Task: estimate the DFT-LDA result for Li2AgTaSeS3 [Cm] (Cm order with 50% unlike pairs) (remark: doubtful: it includes the strain energy of another functional's geometry).
Answer: energy relative to the Cm ordering with 100% unlike pairs 177.9 meV per atom